DFT results

crystal; symmetry; theory; onset of opposite-spin states below the top of the valence band [eV]; E_CBM(opposite spin) − E_CBM [eV]
Br6CsPuRb; Cc; r²SCAN+U; 0.13; 1.20